{"compound": "ordered Cs0.25Rb0.25Li0.5Br", "space_group": "Imm2", "system": "+3.6% shear strain between [100] and [010]", "method": "PET-OMAD-S (machine-learned potential)", "strain energy E_s [meV per atom]": 0.687, "τ [GPa]": 0.187}
{"compound": "Ag3Cu3Pt", "space_group": "Cmcm", "system": "+1% biaxial strain in the (100) plane", "method": "EAM (force field)", "strain energy E_s [meV per atom]": 0.902, "mean in-plane stress (negative in compression) [GPa]": 0.979}
{"compound": "Mg6SnSiNF", "space_group": "F-43m", "system": "-2.4% uniaxial strain along [111]", "method": "PET-MAD-S 1.6 (machine-learned potential)", "strain energy E_s [meV per atom]": 3.440, "uniaxial stress (+ tensile, − compressive) [GPa]": -2.872}
{"compound": "epsilon-InSe", "space_group": "P-6m2", "system": "+2.4% uniaxial strain along [11-20]", "method": "rev-vdW-DF2", "strain energy E_s [meV per atom]": 2.532, "uniaxial stress (+ tensile, − compressive) [GPa]": 1.077}
{"compound": "ordered In0.8Al0.2N", "space_group": "Cm", "system": "-1.5% biaxial strain in the (001) plane", "method": "DFT-r2SCAN", "strain energy E_s [meV per atom]": 4.638, "mean in-plane stress (negative in compression) [GPa]": -3.311}
{"compound": "CO2", "space_group": "Pa-3", "system": "+3% uniaxial strain along [110]", "method": "r2SCAN+D3(BJ)", "strain energy E_s [meV per atom]": 0.525, "uniaxial stress (+ tensile, − compressive) [GPa]": 0.441}
{"compound": "Rb3Cs3Cd6AsP5", "space_group": "P31m", "system": "-1.5% uniaxial strain along [1-100]", "method": "PET-OMAD-S (machine-learned potential)", "strain energy E_s [meV per atom]": 1.435, "uniaxial stress (+ tensile, − compressive) [GPa]": -0.949}
{"compound": "WS3", "space_group": "Pm-3m", "system": "+0.5% uniaxial strain along [111]", "method": "GFN1-xTB (tight binding)", "remark": "doubtful: the k-mesh, or the interpolation on it, may be too coarse", "strain energy E_s [meV per atom]": 0.160, "uniaxial stress (+ tensile, − compressive) [GPa]": 0.362}
{"compound": "Ir3Fe3Cu2", "space_group": "Cmmm", "system": "-3.6% biaxial strain in the (001) plane", "method": "PET-OMat-S (machine-learned potential)", "strain energy E_s [meV per atom]": 32.01, "mean in-plane stress (negative in compression) [GPa]": -11.23}
{"compound": "LaLuO3", "space_group": "P3m1", "system": "-1.5% uniaxial strain along [11-20]", "method": "PET-OMAD-S (machine-learned potential)", "remark": "doubtful: it relaxed to a cell whose proportions differ from the given one's by over 8%", "strain energy E_s [meV per atom]": 1.823, "uniaxial stress (+ tensile, − compressive) [GPa]": -2.492}
{"compound": "Sn4Ge2Se3Te3", "space_group": "P2/m", "system": "+1% biaxial strain in the (001) plane, other dimensions held", "method": "DFT-r2SCAN", "strain energy E_s [meV per atom]": 1.745, "mean in-plane stress (negative in compression) [GPa]": 1.082}
{"compound": "Pb5CdSe3Te3", "space_group": "P3m1", "system": "-1.5% biaxial strain in the (11-20) plane", "method": "GFN1-xTB (tight binding)", "strain energy E_s [meV per atom]": 4.711, "mean in-plane stress (negative in compression) [GPa]": -1.855}